Simulation summary

Crystal	Case	Theory	Shortest bond from adsorbate Al to surface Co [Å]	Shortest bond from adsorbate Al to surface Al [Å]	Shortest bond from adsorbate C to surface Co [Å]	Shortest bond from adsorbate O to surface Al [Å]	Shortest bond from adsorbate O to surface Co [Å]	Shortest bond from adsorbate Cl to surface Co [Å]
Al(acac)Cl2 fragment (acac = acetylacetonate) on the Al/Co-terminated CoAl(110) surface	acac: acetylacetonate	rev-vdW-DF2	2.31	2.79	1.99	1.99	2.01	2.37